Simulation summary

Compound & Space group & System & Functional & Volume [A^3/atom] \\
\hline
TiAlCu₃ & R3̄m & R3̄m configuration, 37% heteroatomic pairs & DFT-PBEsol & 13.1 \\
AlAgF₆ & R3̄ & uniaxial strain ε = -3% along [0001] & PET-OMAD-S (machine-learned potential) & 12.1 \\